Computed values

When hexagonal Y3PtAg2In3 (space group P-62m, hexagonal) is calculated with DFT-r2SCAN, the zz component of the Pt electric-field-gradient tensor in its principal axis system is 11.5 ×10²¹ V/m² and the Pt quadrupolar asymmetry parameter ηQ is 0.00.